First-principles data

a free-standing (001) film of 6 cation layers cut from tetragonal (P42/nmc) HfO2, indexed on a 3.6 × 3.6 × 5.2 Å cell, with 2 HCl taken up on each face per 25 Å² cell by r²SCAN+rVV10 (remark: not checked against measurements) => surface stress along the cell's 5.04 Å edge (positive if tensile) -4.35 N/m, surface stress perpendicular to the cell's 5.04 Å edge (positive if tensile) -4.35 N/m, magnitude of the shear surface stress along the cell's 5.04 Å edge 0.60 N/m
clean surface of InGaZnO4 in the amorphous phase, surface O atom (bonded to H, Ga and In; level with the adsorbate-free surface's top heavy atom) beside reacted acetic acid (split into C2H3O2 (on In and Zn) and H (on O)), coverage 0.86 per nm² by HSE06 ΔSCF on r²SCAN+rVV10 geometries (remark: its lab check passed, but had no case like this; one small patch, and a learned potential made the glass; other products may be lower) => core-level O 1s binding energy (from the vacuum level of the adsorbate-free surface, calibrated to one measured line) 538.71 eV, core-level O 1s binding-energy shift (relative to the substrate's own line) 2.66 eV
a-SiO2 (4.1 OH/nm²), band of the bend of OH bonded to Si (mixed with the Si-O stretch of OH bonded to Si; motion of the slab's own bonds; the lower in wavenumber of 2 such; one mode per cell) at the reacting site before the step O-H* + SiH2I2 → O-SiH2I* + HI, 1.5 nm² cell by PBEsol (remark: not checked against measurements; one small patch, and a learned potential made the glass; less sure, as it couples to atoms that were held) => infrared intensity (per cell, field normal to the surface) 21 km/mol
bare Ru(0001), C atom (in C2H5Ga; bonded to 2 H, C and Ga) of reacted GaEt3 (split into C2H5Ga (on Ru) and 2 × C2H5 (on Ru)), coverage 0.99 per nm² by PBEsol ΔSCF on r²SCAN+rVV10 geometries (remark: its lab check passed, but had no case like this; other products may be lower) => core-level C 1s binding energy (from the Fermi level, calibrated to one measured line) 283.88 eV
3C-carborundum, Ta substituting for C, charge +1, Ta relaxed off the site, no free-carrier scattering, 1e20 defects/cm³ by PBEsol (partly with r²SCAN force constants) + T-matrix and Boltzmann transport (remark: the same calculation in r2SCAN missed its lab check on dopants that give free carriers; the defect's scattering is probably a little low; from a small supercell, whose images affect the defect strongly) => mean phonon-defect scattering rate (2 THz) 7.1 ns⁻¹, mean phonon-defect scattering rate (3 THz) 350 ns⁻¹, mean phonon-defect scattering rate (4 THz) 290 ns⁻¹, mean phonon-defect scattering rate (6 THz) 120 ns⁻¹, mean phonon-defect scattering rate (8 THz) 210 ns⁻¹, mean phonon-defect scattering rate (12 THz) 180 ns⁻¹
Co/Si-terminated CoSi(100) with one Co atom 0.1 Å below the surface replaced by Ru by RPBE on rescaled rev-vdW-DF2 geometries (remark: the same calculation in rev-vdW-DF2 missed its lab check on pure metals; the clean slab may be magnetic) => substitution energy (Ru taken from solid Ru, Co returned to ferromagnetic solid Co) -0.09 eV
dicobalt hexacarbonyl tert-butylacetylene adsorbed on bare NiSi(010), in the setting Pnma, whose b is the shortest axis, coverage 0.44 per nm², intact by r²SCAN+rVV10 (remark: partly dissociated, with a bond stretched by over 18%; the thin slab distorts; the surface is metastable, as it has a lower form; a bond of the surface opens) => net Bader charge on the adsorbate -2.38 e, work function change on adsorption 0.22 eV
elemental silicon, Al–Al defect pair (Al_Si–Al_Si), charge -1, spin 1/2, about D3d symmetry by DD-PBE0 on HSE06 geometries => net spin on all the Al atoms 0.52 electrons, net spin on all the Si atoms 0.48 electrons
cubic molybdenum [Im-3m], freestanding (110) thin film (t = 1.34 nm), 6 atomic layers, 300 K, current along [1-1-1] by r2SCAN (remark: not checked against measurements) => ballistic conductance per width (Fermi level shifted by -0.2 eV) 22.0 G₀/nm, ballistic conductance per width (Fermi level shifted by -0.1 eV) 22.1 G₀/nm, ballistic conductance per width (Fermi level shifted by +0.1 eV) 24.3 G₀/nm, ballistic conductance per width (Fermi level shifted by +0.2 eV) 26.1 G₀/nm
α-Al2O3(0001), hydroxylated, 15.3 bridging OH groups/nm², reaction O-H* + O-SiH2(NEt2)* → (O)2SiH2* + HNEt2 (later ligand exchange; following O-H* + SiH2(NEt2)2 → O-SiH2(NEt2)* + HNEt2; the grafted Si is bonded to one O of the surface), 1.37 nm² cell by r²SCAN+rVV10 (remark: this method missed its lab check on barriers; a higher saddle may lie on the way) => activation barrier 0.81 eV, reverse barrier (from the adsorbed products) 0.32 eV